Computed values

rhombohedral Au2CuSb2Sn (space group R3m) was studied in r²SCAN (remark: doubtful: it relaxed to a cell whose proportions differ from the given one's by over 8%), where its formation energy equals 0.06 eV per atom. ZrNbAl6 (space group C2/m) was studied in PBEsol, where its formation energy equals -0.45 eV per atom. cubic intermetallic CrCo2Zn (space group Fm-3m) was studied in TM, where its formation energy equals 0.07 eV per atom. Within r2SCAN+SOC, BaLaCd2Zn2 (space group P-3m1) is found to have a formation energy of -0.35 eV per atom. rhombohedral K3AuSeS (space group R3c) was studied in r2SCAN+D3(BJ)-ATM (remark: doubtful: it includes the strain energy of another functional's geometry), where its formation energy equals -1.15 eV per atom. Within PBEsol, cubic intermetallic SrCe3Hg4 (space group Im-3m) is found to have a formation energy of -0.33 eV per atom. Within r²SCAN, cubic intermetallic LiTaRuPb (space group F-43m) is found to have a formation energy of -0.11 eV per atom. Within HSE06, cubic intermetallic TiTaMoRh (space group F-43m) (remark: doubtful: it includes the strain energy of another functional's geometry) is found to have a formation energy of -0.59 eV per atom. monoclinic lanthanum yttrium copper oxide (La2YCu3O6) (space group C2/m) was studied in SOGGA (remark: doubtful: it includes the strain energy of another functional's geometry), where its formation energy equals -2.30 eV per atom. Within r2SCAN+D3(BJ)-ATM+SOC, orthorhombic Fr2Se2S (space group Cmc21) is found to have a formation energy of -0.95 eV per atom. Within r²SCAN, orthorhombic titanium niobium tantalum carbide (TiNb2TaC4) (space group Pmmm) is found to have a formation energy of -0.82 eV per atom. monoclinic AlIn2Se2S2 (space group C2/m) was studied in PET-OMat-S (machine-learned potential), where its formation energy equals -0.56 eV per atom. Within vdW-DF-cx, trigonal lanthanum silver cadmium antimonide (LaAgCdSb2) (space group P3m1) (remark: doubtful: it includes the strain energy of another functional's geometry) is found to have a formation energy of -0.51 eV per atom. tetragonal intermetallic Hf2ZrRh (space group P4/mmm) was studied in r²SCAN, where its formation energy equals -0.48 eV per atom. CsCl-type TiRe was studied in SevenNet-0 (machine-learned potential), where its formation energy equals -0.49 eV per atom. tetragonal zinc thallium chloride (ZnTl2Cl2) (space group I4/mmm) was studied in OFR2, where its formation energy equals -0.54 eV per atom. Within r²SCAN, monoclinic MgCdCuInSe4 (space group Cm) is found to have a formation energy of -0.81 eV per atom. monoclinic CuHg2GaTe3S (space group Cm) was studied in PET-OMat-S (machine-learned potential), where its formation energy equals -0.23 eV per atom. orthorhombic AlAsO4 (space group Cmmm) was studied in LDA, where its formation energy equals -2.24 eV per atom. In the lab, AlAsO4 (P3121) shows a formation enthalpy of -1431.1 kJ/mol (298.15 K). trigonal intermetallic NiCuAl2 (space group P3m1) was studied in SevenNet-l3i5 (machine-learned potential), where its formation energy equals -0.08 eV per atom. Within rSCAN, cubic intermetallic NbRu2In (space group Fm-3m) (remark: doubtful: it includes the strain energy of another functional's geometry) is found to have a formation energy of -0.37 eV per atom. rhombohedral tantalum gallium carbide (Ta2GaC) (space group R-3m) was studied in PBEsol, where its formation energy equals -0.49 eV per atom. Within r²SCAN, orthorhombic ordered Na0.5Li0.5MgBN2 (space group C222) is found to have a formation energy of -0.95 eV per atom. rhombohedral ordered In0.125Ga0.5Al0.375N (space group R3m) was studied in HSE06, where its formation energy equals -0.77 eV per atom.